Computed values

PET-OMAD-S (machine-learned potential) run on cubic PdRb₂H₆ (No. 225) (remark: without LO-TO splitting) finished: top zone-centre optical mode = 1960 cm^-1